Simulation summary

hexagonal Li3P, (11-20) biaxial strain, ε = +1.5%
functional: PBEsol
strain component in the direction normal to (11-20): -0.399 %

wurtzite GaN [P63mc], -0.8% biaxial strain in the (11-20) plane
functional: PBEsol
remark: doubtful
strain component in the direction normal to (11-20): 0.531 %

wurtzite ZnS [P63mc], -1% biaxial strain in the (11-20) plane
functional: PBEsol
strain component in the direction normal to (11-20): 0.891 %

YGaN2 [P3m1], (11-20) biaxial strain, ε = -1.5%
functional: PBEsol
strain component in the direction normal to (11-20): 1.727 %